Simulation summary

Formula; Space group; System; Method; Remark; Result; observed
half-Heusler YPtSb(110) covered by trigonal SnS2(0001); -; -; r2SCAN+rVV10; -; "interface separation energy 0.954 J/m2; shortest interatomic distance across the interface 2.44 Å; potential step due to the interface dipole 1.49 eV"; -
Im-3m Li(111) on Fm-3m Ni(111), fit 2; -; -; r2SCAN+rVV10; -; "interface separation energy 2.34 J/m2; shortest interatomic distance across the interface 2.41 Å; contact potential across the interface -2.07 eV"; -
orthorhombic Ta3N5(001) covered by trigonal Pr2O2Se(0001); -; -; r2SCAN+rVV10; -; "interface separation energy 1.66 J/m2; shortest interatomic distance across the interface 2.03 Å; potential step due to the interface dipole -0.202 eV"; -
hexagonal MoSe2(0001) covered by tetragonal NaMgAs(001); -; -; r2SCAN+rVV10; -; "interface separation energy 0.347 J/m2; shortest interatomic distance across the interface 2.94 Å; potential step due to the interface dipole -1.28 eV"; -
Ge/In0.0625Al0.9375As0.1875P0.8125 heterostructure, coherently strained to (110)-oriented GaAs; -; -; HSE06 with spin–orbit coupling; this method failed a lab check: barrier for electrons; conduction band step from Ge to In0.0625Al0.9375As0.1875P0.8125 -0.138 eV; -
iron germanide Fe13Ge3; Pm-3m, No. 221; -; r2SCAN; -; "theoretical density 8.14 g/cc; energy relative to competing phases 31 meV atom⁻¹; cohesive energy per atom 4.55 eV/atom; DOS(E_F) 0.65 per eV per atom"; -
Fm-3m Pd(110) on Pnma LaYO3(100); -; -; r2SCAN+rVV10; this method failed a lab check: work of separation; interface separation energy 1.62 J/m2; -
tetragonal SrMoO4(112) covered by trigonal La2O3(0001); -; -; r2SCAN+rVV10; -; "interface separation energy 1.11 J/m2; shortest interatomic distance across the interface 2.23 Å; potential step due to the interface dipole -0.493 eV"; -
orthorhombic Ba2SiO4; Pnma; -; r2SCAN; -; ΔE_f -3.26 eV/atom; formation enthalpy = -2287.8 kJ/mol (298 K)
I41md NbP(001) on I41/amd ZrSiO4(110), fit 2; -; -; r2SCAN+rVV10; -; "shortest interatomic distance across the interface 2.09 Å; potential step due to the interface dipole -0.0508 eV"; -
fcc Cu(111)/orthorhombic GeSe(100); -; -; r2SCAN+rVV10 with HSE06 band edges; this method failed a lab check: a barrier's change between two metals on one substrate; "n-type barrier height 0.674 eV; p-type barrier height 0.658 eV"; -
Re(0001) coating on HfSiO4(101) (zircon structure); -; -; r2SCAN+rVV10; this method failed a lab check: a work of adhesion's change between two substrates; "work of interfacial separation per unit area 1.29 J/m2; work of adhesion (capped at twice the metal surface energy) 1.29 J/m2; Young's contact angle 127 degrees"; -
orthorhombic ZnSiN2(100)/hexagonal AlN(10-10); -; -; r2SCAN+rVV10 with HSE06 band edges; -; "valence band step from AlN to ZnSiN2 0.494 eV; conduction band step from AlN to ZnSiN2 -0.271 eV"; -
monoclinic As2Te3(001) covered by hexagonal Ti5Si3(10-10); -; -; r2SCAN+rVV10; this method failed a lab check: work of separation; interface separation energy 3.10 J/m2; -
cubic LuS(100)/cubic FeS2(100); -; -; r2SCAN+rVV10 with HSE06 band edges; this method failed a lab check: a barrier's change between two metals on one substrate; "n-type barrier height 0.596 eV; p-type barrier height 1.64 eV"; -
rhombohedral Sb2Te3(0001) covered by tetragonal TaAs(103); -; -; r2SCAN+rVV10; this method failed a lab check: work of separation; interface separation energy 0.470 J/m2; -
BeTa on amorphous Al2O3; -; -; r2SCAN; "a learned potential made the glass; this method failed a lab check: effective work function on HfO₂"; effective work function 3.86 eV; -
La2ZnO4; Pnma; -; r2SCAN; -; r2SCAN electronic dielectric constant 3.88; -
Pb(111) contact to PdSe2 monolayer; -; -; r2SCAN+rVV10; -; "unrelaxed work of separation W_sep 0.474 J/m2; out-of-plane spacing between the 2D layer and the electrode 2.93 Å; work function Φ of the contact 3.90 eV; change in E_vac after adding the 2D layer 0.594 eV"; -
P63/mmc Hf(10-11) on I-42m Cu2ZnSiTe4(103); -; -; r2SCAN+rVV10; this method failed a lab check: work of separation; interface separation energy 2.62 J/m2; -
P21/m Pt6Si5(001) on C2/m CuAl(11-2); -; -; r2SCAN+rVV10; -; "interface separation energy 3.16 J/m2; shortest interatomic distance across the interface 2.41 Å; contact potential across the interface 0.798 eV"; -
Pm-3n V3Si(111) on P63/mmc Al5C3N(0001); -; -; r2SCAN+rVV10; -; "shortest interatomic distance across the interface 1.90 Å; potential step due to the interface dipole 1.19 eV"; -
cubic CoSi2(110)/rhombohedral B6P(10-11); -; -; r2SCAN+rVV10 with HSE06 band edges; this method failed a lab check: a barrier's change between two metals on one substrate; "n-type barrier height 1.53 eV; p-type barrier height 1.68 eV"; -
TiW7; P4/mmm; (111) surface; r2SCAN; -; work function φ 4.15 eV; -